First-principles data

Crystal; Space group; Case; Functional; Remark; Electronic density of states near the Fermi level (within about 0.4 eV) [states/eV per atom]
rock-salt hafnium(III) nitride; #225; C_N, 1-in-16 replacement; PBE; -; 0.299
ordered Sn0.25Si0.25Ge0.5SSe; #6; -; r²SCAN+rVV10; doubtful; 0.088